Task: estimate the DFT (r2SCAN) result for ZrN (Fm-3m) (in compression along [100], other stresses relaxed).
Answer: compressive load per unit instantaneous area at 0.8% axial shortening 4.15 GPa, compressive load per unit instantaneous area at 2% axial shortening 11.2 GPa, compressive load per unit instantaneous area at 4% axial shortening 25.5 GPa, compressive load per unit instantaneous area at 6% axial shortening 43.6 GPa, compressive load per unit instantaneous area at 8% axial shortening 65.4 GPa and compressive load per unit instantaneous area at 10% axial shortening 91.4 GPa

Task: estimate the optB86b-vdW on r²SCAN geometries result for Re impurity in hafnium carbide (Fm-3m) (chemical-potential range limited by precipitation of the pure elements or by vacancies forming spontaneously, without other compounds as competing phases) (remark: not checked against measurements).
Answer: activation energy for interstitial diffusion at equilibrium under Hf-rich conditions, referenced to the most stable site 8.10 eV and activation energy for interstitial diffusion at equilibrium under C-rich conditions, referenced to the most stable site 9.52 eV

Q: What does r²SCAN+rVV10 give for an N atom (in Cl3H3N2W; bonded to H, N and W) of the adsorbed product of the step N-WCl4* + N2H4 → N-WCl3(NHNH2)* + HCl (earlier: WCl5 binds at N-H and loses Cl as HCl) on β-Si3N4(0001) with 6.0 NH2 and 6.0 NH per nm² (coverage 0.67 per nm²) (remark: the product may have lower forms)?
A: The N-H bond distance is 1.01 Å, the N–N bond length is 1.43 Å, the N-W bond distance is 1.95 Å and the height along the surface normal, measured from the adsorbate-free slab's topmost heavy atom is 2.5 Å.

Task: estimate the ωB97X-D3(BJ) result for the reactant complex for gas-phase oxidative addition of H2O to Mo(C6H6)(CO)2 to give MoH(C6H6)(OH)(CO)2 (spin multiplicity 1).
Answer: ΔS(298 K, 1 bar) relative to separated reactants -127.7 J/(mol K) and Hirshfeld fragment charge (first reactant) -0.18 e

Task: estimate the PBEsol on r²SCAN geometries result for Rh_Al in Al3 Ru2 (I4/mmm) (most stable of the symmetry-inequivalent sites) (remark: not checked against measurements).
Answer: Rh impurity formation energy, referenced to bulk Rh and bulk Al 1.75 eV

Q: What does PBE0-D3(BJ)/SMD//B3LYP-D4 give for Si–O bond cleavage in SiF3-OSiF3 (a cluster model of SiO2) by HF together with H3O⁺ in aqueous solution (associative reaction path, 1 M etchant as a preformed complex, 3 added explicit waters) (remark: this method missed its lab check)?
A: The relative Gibbs energy of the post-reaction complex (25 °C, separated reactants as zero) is 30.4 kJ/mol.

Q: What does HISS give for a carbon dangling bond back-bonded to three silicon atoms near the interface of SiO2 on the polar basal faces of 4H-SiC (model #2) (0.8 Å into the 4H-SiC from interface 2, the C face, (000-1), of 4H-SiC against SiO2, total charge 0, reaction: C• + H2 → C-H + H) (remark: one path at one site in one model; the start is hardly a minimum; the same calculation in HSE06 missed its lab check)?
A: The energy barrier from the initial state to the transition state is 0.06 eV and the ΔE_rxn is -0.17 eV.

Q: What does r²SCAN on r²SCAN+rVV10 geometries give for an O atom (in C12H10Co2O6; bonded to C; 2.8 Å above the adsorbate-free surface's top heavy atom) of reacted dicobalt hexacarbonyl tert-butylacetylene (rearranged) on bare AlN(10-10) (coverage 0.59 per nm²) (remark: other products may be lower; less sure, as electrons probably drifted into a level that the hole pulls down)?
A: The Bader charge on O in the core-hole state, including the charge of the hole is -0.71 e and the core-hole-induced increase in the adsorbate's Bader electron count (overestimates CT) is 0.32.

Task: estimate the PBEsol on HSE06 geometries result for a Ge_La-N_O pair in hexagonal lanthana (charge +1, spin 1/2, on the O site with 4 La at a mean 2.39 Å, about C1 symmetry, nucleus: La with 7 O at 2.34 to 2.88 Å and 1 N at 3.04 Å, 3.04 Å from the atom with the most spin) (remark: this charge is never the stable one; the isotropic part lacks core polarization).
Answer: A_iso(¹³⁹La) -13.0 MHz and ¹³⁹La dipolar hyperfine term A_dip (A∥ = A_iso + 2A_dip) -0.34 MHz

Q: What does HSE06-D3(BJ)//r²SCAN+rVV10 give for the etch step (*NH)2(*O)Si(OH) + HF(g) + H2O(g) → (*NH)(*O)SiF(OH) + *NH2 + H2O(g) (HF breaking the Si-N back bond, with H2O as the proton's relay) on non-crystalline Si2N2O with functional groups at areal densities of 1.7 nm⁻² (NH2), 3.4 nm⁻² (OH) and 3.4 nm⁻² (NH) (at the silicon atom that originally has 1.62 and 1.66 Å Si-O bonds and 1.70 and 1.73 Å Si-N bonds, losing the 1.73 Å bond, 1.18 nm² per cell) (remark: r2SCAN+rVV10 missed its lab check on barriers; a higher saddle may lie on the way; its edge-sharing tetrahedra may be unusually reactive; one patch of a glass that a learned potential made; one site of one small amorphous model; the surface is metastable, as it has a lower form)?
A: The energy barrier from the adsorbed reactants to the transition state is 1.37 eV.

Task: estimate the rev-vdW-DF2 result for CH3OH* dissociation into CH3* and OH* on Ru(0001) with 5.9 preadsorbed CO per nm² (surface cell area 1.02 nm²) (remark: not checked against measurements).
Answer: reaction energy E_rxn, non-interacting separate adsorbates -0.75 eV

Q: What does RPBE ΔSCF on r²SCAN+rVV10 geometries give for an Ir atom (bonded to 6 O) of intact adsorbed Ir(acac)3 on bare Ir(111) (coverage 0.63 per nm²) (remark: its lab check passed, but had no case like this; less sure for a transition metal in a compound)?
A: The binding energy of the Ir 4f7/2 photoemission line (zero at the Fermi level, calibrated using one measured line) is 61.62 eV and the ΔEB(Ir 4f7/2) relative to the substrate line is 0.81 eV.